Calculated properties

Compound  Symmetry  System  Method  Remark  Absolute Seebeck coefficient S(T = 900 K) at doping level N = 1e+18 cm⁻³ [μV/K]  Absolute Seebeck coefficient S(T = 900 K) at doping level N = 1e+19 cm⁻³ [μV/K]  Absolute Seebeck coefficient S(T = 900 K) at doping level N = 1e+20 cm⁻³ [μV/K]  Absolute Seebeck coefficient S(T = 900 K) at doping level N = 1e+21 cm⁻³ [μV/K]
orthorhombic CaMg2CrN4  Pmn21, no. 31  electrons  r2SCAN with spin–orbit coupling  -  -823  -624  -426  -228
simmonsite Na2LiAlF6  -  holes  r2SCAN with spin–orbit coupling  The holes are so heavy that they may hop rather than move in bands, which the calculation assumes  951  753  555  356